Calculations on Al2Pa (space group P6/mmm) with r²SCAN yield a G of 80 GPa and a Young's modulus of elasticity of 189 GPa.

Calculations on ordered Cd0.25Zn0.75Se (space group P-43m) with r2SCAN+rVV10 yield a crystal density of 5.44 g cm⁻³, an energy relative to the most stable decomposition products of 14 meV atom⁻¹ and an atomization energy per atom of 2.94 eV per atom.

Calculations on AcInTe (space group P4/nmm) with GGA-PBEsol yield a G of 18 GPa and a Young's modulus of elasticity of 48 GPa.

With r2SCAN+U, we obtain for As2FeLiO7 (space group C2) a theoretical smallest direct gap of 3.18 eV.

With r²SCAN, we obtain for BCMoNZr2 (space group Cmcm) a formation energy per atom of -1.20 eV per atom.

Calculations on low-temperature lawsonite CaAl2Si2O7(OH)2·H2O (space group Pna21) with r²SCAN yield a bulk modulus K of 129 GPa.

With r2SCANh, we obtain for Cd2Zn2PS2Br (space group P21) a theoretical bandgap energy of 1.73 eV.

With r²SCAN, we obtain for AcAsMgO6Sr (space group P42/mmc) an energy relative to the most stable decomposition products of -3 meV atom⁻¹.